DFT results

1. Al2 O7 Si2 (C2/m): rigid-ion Morse (force field) (remark: doubtful: it relaxed to a cell whose proportions differ from the given one's by over 8%) V/N 10.0 Å^3/atom
2. Ni1 Pt2 Ru3 (P3m1), (11$\bar{2}$0)-oriented surface, 4.1 Å film: r²SCAN computed VBM–CBM gap 0.00 eV
3. Ni1 Si1 Ta1 (P$\bar{6}$2m): SevenNet-l3i5 (machine-learned potential) second-order elastic constant C$_{44}$ 96.37 GPa, Poisson's ratio (Hill) 0.358, isotropic aggregate V$_{P}$ 5.115 km s⁻¹, isotropic aggregate V$_{S}$ 2.404 km s⁻¹, elastic Debye temperature θ$_{D}$ 337.8 K
4. trirutile Cr$_{2}$TeO$_{6}$, (001)-oriented surface, 13.7 Å film: HSE06 surface energy 2.08 J/m^2
5. Al1 Ga4 Ir1 (I4/mcm): HSE06 mean density of states in a window of roughly ±0.4 eV centred on E$_{F}$ 0.276 states/eV per atom, G$_{H}$ 41.82 GPa, VRH Young's modulus 111.3 GPa, second-order elastic constant C$_{11}$ 173.3 GPa, second-order elastic constant C$_{12}$ 51.49 GPa, second-order elastic constant C$_{13}$ 75.63 GPa
6. ordered HfS$_{1.5}$Se$_{0.5}$ (P2$_{1}$/m), isolated sheet, 3 layers: MGGAC computed minimum vertical band gap 1.534 eV
7. ordered Hf$_{0.5}$Zr$_{0.5}$W$_{2}$O$_{8}$ (C2/m): PET-MAD-S 1.6+D3(BJ) (machine-learned potential) (remark: doubtful: it relaxed to a cell whose proportions differ from the given one's by over 8%) V/N 14.9 Å^3/atom
8. Te6 Ti1 Zr2 (C2/m), isolated sheet, 2 layers: HSE06+D3(BJ) work function 4.90 eV